DFT-r2SCAN run on Hf2VAuC [P4/mmm], neutral antisite Au on the vanadium sublattice (Au_V), vs. pure elements, 30 atoms/cell finished: E_f = 1.72 eV
DFT-r2SCAN run on ordered In0.5Ga0.5Sb [R3m], neutral antisite Ga on the In sublattice (Ga_In) (site 2 of 2), vs. pure elements, 32 atoms/cell finished: E_f = -0.01 eV
DFT-PBEsol run on Hg2Zn3Se5 [Cm], neutral Hg-on-Se antisite (site 2 of 3), 30-atom cell, from the pure elements finished: E_f = 2.21 eV
DFT-HSE06 run on Ir3InB [Pm-3m], neutral missing In atom (V_In), vs. pure elements, 40 atoms/cell (remark: doubtful: it includes the strain energy of another functional's geometry) finished: E_f = 3.12 eV
PET-MAD-S 1.6 (machine-learned potential) run on BeCdSe2 [P-4m2], neutral F interstitial (F_i), vs. pure elements, 32 atoms/cell finished: E_f = -2.93 eV
DFT-PBEsol run on MgTiIrRh [F-43m], neutral Mg-on-Ir antisite, 32-atom cell, from the pure elements finished: E_f = 2.23 eV
DFT-HSE06 run on SrCo2N2 [I4/mcm], neutral missing Sr atom (V_Sr), vs. pure elements, 30 atoms/cell (remark: doubtful: it includes the strain energy of another functional's geometry) finished: E_f = 3.36 eV
DFT-HSE06 run on CdHg6Te7 [Cm], neutral missing Te atom (V_Te) (site 7 of 7), vs. pure elements, 42 atoms/cell (remark: doubtful: it includes the strain energy of another functional's geometry) finished: E_f = 1.63 eV
vdW-DF-cx run on ordered SrAu2In0.5Ga1.5 [P-4m2], neutral missing Au atom (V_Au) (site 3 of 3), vs. pure elements, 30 atoms/cell (remark: doubtful: it includes the strain energy of another functional's geometry) finished: E_f = 1.32 eV
DFT-r2SCAN run on Sn2Si6C7Ge [R3m], neutral missing Sn atom (V_Sn) (site 1 of 2), vs. pure elements, 48 atoms/cell finished: E_f = 4.22 eV
DFT-PBEsol run on Au5Ag2 [P-1], neutral missing Ag atom (V_Ag), 28-atom host supercell, Ag-rich regime finished: E_f = 0.92 eV
SOGGA run on CaSn3Se4 [Cmmm], neutral missing Sn atom (V_Sn) (site 2 of 2), vs. pure elements, 32 atoms/cell finished: E_f = 1.17 eV